DFT results

crystal; theory; remark; migration barrier of the pair of substitutional Cd and a vacancy on Cu sites (along [001]) [eV]; migration barrier of the pair of substitutional Cd and a vacancy on Cu sites (along [1-20]) [eV]
diffusion of Cd along the fcc Cu Σ5 (210)[001] symmetric tilt GB; RPBE; the same calculation in r2SCAN missed its lab check; 1.18; 1.18